{"formula": "amorphous InGaZnO4 (cooled at 270 K/ps)", "case": "O atom (bonded to 1 In, 1 Ga and 1 Zn; 3.43 Å from the defect) at interstitial H (charge -1; as a hydroxyl; nearest metals Zn at 2.1 Å, Ga at 2.3 Å, Ga at 2.5 Å, In at 2.9 Å and In at 3.2 Å)", "xc": "DFT-r2SCAN", "remark": "not checked against measurements; a learned potential made the glass; metals trap two of the electrons, and in HSE06 such forms are almost never as stable as charge +1; includes a lasting rearrangement of the glass; without the cell's charged background, about 0.2 eV higher per unit of positive charge; with the core hole its sign may differ", "ΔE_B(O 1s, initial state) with respect to the pristine-film O average [eV]": -0.31, "O 1s BE shift (initial state only, same atom, defective minus pristine) [eV]": -0.76}